compound	space group	functional	result
Ga4 Ni1 Pt1 Y2	Amm2	r²SCAN	interband ε2 (3 eV) 13; interband ε2 (5 eV) 10
Ga6 Y1 Zn6	Immm	r²SCAN	interband ε2 (3 eV) 16; interband ε2 (5 eV) 3.5
Mg2Pd4Pt3	C2/m	r²SCAN	interband ε2 (0.5 eV) 70; interband ε2 (0.75 eV) 52; interband ε2 (1 eV) 45; interband ε2 (1.25 eV) 41; interband ε2 (1.5 eV) 36; interband ε2 (2 eV) 25
B2 Mo2 Os1	Pnnm	r²SCAN	interband ε2 (3 eV) 18; interband ε2 (5 eV) 15
Co1 Mn1 Si2 Y2	P-4m2	r²SCAN	interband ε2 (3 eV) 12; interband ε2 (5 eV) 7.8
Ba1 Pt4 Si4	I4/m	r²SCAN	interband ε2 (0.5 eV) 21; interband ε2 (0.75 eV) 17; interband ε2 (1 eV) 13; interband ε2 (1.25 eV) 10; interband ε2 (1.5 eV) 11; interband ε2 (2 eV) 11
Sr2Ni5Zn5	Pmmm	r²SCAN	interband ε2 (0.5 eV) 59; interband ε2 (0.75 eV) 42; interband ε2 (1 eV) 37; interband ε2 (1.25 eV) 28; interband ε2 (1.5 eV) 20; interband ε2 (2 eV) 12
Ba1 Sc1 Zn10	Pmmm	r²SCAN	interband ε2 (3 eV) 18; interband ε2 (5 eV) 4.7
B4 Re1 Tb1	Pbam	r²SCAN	interband ε2 (3 eV) 13; interband ε2 (5 eV) 11
Co2RhAl3	P4/mmm	r²SCAN	interband ε2 (3 eV) 10; interband ε2 (5 eV) 7.3
Mn1 Mo1 Sb1	F-43m	r²SCAN	interband ε2 (0.5 eV) 1.4; interband ε2 (0.75 eV) 30; interband ε2 (1 eV) 71; interband ε2 (1.25 eV) 44; interband ε2 (1.5 eV) 29; interband ε2 (2 eV) 20
Fe4 Sn1 Ti1	F-43m	r²SCAN	interband ε2 (0.5 eV) 102; interband ε2 (0.75 eV) 55; interband ε2 (1 eV) 37; interband ε2 (1.25 eV) 28; interband ε2 (1.5 eV) 31; interband ε2 (2 eV) 22